Calculated properties

[r2SCAN] Hf6CrSb2 [P-62m]: principal EFG component Vzz at the Cr site = 4.74 ×10²¹ V/m², quadrupole asymmetry parameter for chromium = 0.00, Cr quadrupolar coupling magnitude = 17.2 MHz, highest ν_NQR(Cr) = 8.60 MHz, principal EFG component Vzz at the Sb site = -0.54 ×10²¹ V/m², quadrupole asymmetry parameter for antimony = 0.00
[r²SCAN+rVV10] AgCu2Se2 (silver copper selenide) [P-3m1]: density of states at the Fermi energy = 0.49 per eV per atom